Computed values

Within PET-OMAD-S (machine-learned potential), Mg2SnSiN4 in I-4 is found to have an elastic constant C44 of 113.2 GPa, a Poisson's ratio (Hill average) of 0.293, a longitudinal speed of sound in a polycrystal of 7.534 km/s, a transverse speed of sound in a polycrystal of 4.076 km/s and an elastic Debye temperature of 587.5 K.